{"formula": "intermetallic WFe5Al2", "sg": "I4/mmm", "xc": "DFT-r2SCAN", "D(EF) [per eV per atom]": 0.64}